DFT results

4H-CSi, nitrogen interstitial next to a carbon interstitial, 4H phase, q = +1, Si and C lattice sites with 4 Si–C distances of 1.89–1.90 Å and 4 C–Si distances of 1.88–1.90 Å, respectively; DFT-r2SCAN (remark: such values missed their lab check); C 1s binding energy shift relative to defect-free bulk in the initial-state approximation (single atom 0.8 Å from the defect centre) 1.65 eV; C 1s binding energy shift relative to defect-free bulk in the initial-state approximation (single atom 1.1 Å from the defect centre) 0.59 eV; C 1s binding energy shift relative to defect-free bulk in the initial-state approximation (single atom 2.6 Å from the defect centre) 0.35 eV; initial-state chemical shift of the C 1s binding energy with respect to the defect-free host, averaged over 2 atoms located 2.7 Å from the center of the defect 0.32 eV; initial-state chemical shift of the C 1s binding energy with respect to the defect-free host, averaged over 2 atoms located 3.1 Å from the center of the defect 0.69 eV; C 1s binding energy shift relative to defect-free bulk in the initial-state approximation (single atom 3.2 Å from the defect centre) 0.17 eV